When TlTiAsSe5 (space group P-1, triclinic) is calculated with DFT (PBE) (remark: doubtful), the electron effective mass m* is 0.89 m0.